compound  symmetry  case  method  result
C2Ge2HfSi3  P3m1, trigonal  at 12 gigapascals  DFT-PBE  a 3.102 Å; volumetric mass density 6.389 g/cm3; avg. NN distance rNN 2.075 Å; shortest Hf–neighbor distance in the first coordination shell 2.199 Å; maximum first-shell bond length around hafnium 2.199 Å; ΔV/V -8.365 %
Ba4Fe2O7  P2_1/c, monoclinic  -  PBE+U  a 7.190 Å; b-axis length 5.816 Å; lattice parameter c 11.52 Å; β (conventional cell) 113.7 degrees
ordered ZnSe0.5S0.5  P3m1, trigonal  uniaxially strained by -1% along [11-20]  DFT-PBEsol  a 3.881 Å; lattice parameter c 12.77 Å; volumetric mass density 4.855 g/cm3; avg. NN distance rNN 2.356 Å; shortest Zn–neighbor distance in the first coordination shell 2.318 Å; maximum first-shell bond length around zinc 2.444 Å
Na4AgAlSn2  C2/m  -  DFT-PBEsol  a 7.841 Å; b-axis length 9.545 Å; lattice parameter c 5.554 Å; volumetric mass density 3.712 g/cm3; avg. NN distance rNN 2.961 Å; β (conventional cell) 92.18 degrees
ordered Zr0.5Ti0.5Si  Pmn2_1, orthorhombic  (010)-plane biaxial strain: -2%  DFT-PBE  a 3.655 Å; b-axis length 6.890 Å; lattice parameter c 5.080 Å; volumetric mass density 5.069 g/cm3; avg. NN distance rNN 2.515 Å; shortest Zr–neighbor distance in the first coordination shell 2.665 Å
ordered Nb0.5Ta0.5TiSi2  Pmmm, orthorhombic  at 16 gigapascals  DFT-PBEsol  a 3.465 Å; b-axis length 4.267 Å; lattice parameter c 7.394 Å; volumetric mass density 7.321 g/cm3; avg. NN distance rNN 2.512 Å; mean bond length between the Nb site and its 12 nearest neighbours 2.729 Å
Hf2PtNiSn2  R3m  -1.5% biaxial strain in the (0001) plane  DFT-PBEsol  a 4.303 Å; lattice parameter c 21.64 Å; volumetric mass density 12.18 g/cm3; avg. NN distance rNN 2.623 Å; shortest Pt–neighbor distance in the first coordination shell 2.665 Å; maximum first-shell bond length around platinum 2.762 Å
Hf2VN3  P-3m1  +1.2% biaxial strain in the (11-20) plane  DFT (r2SCAN)  a 3.165 Å; lattice parameter c 15.09 Å; volumetric mass density 11.56 g/cm3; avg. NN distance rNN 2.171 Å; shortest V–neighbor distance in the first coordination shell 2.028 Å; maximum first-shell bond length around vanadium 2.343 Å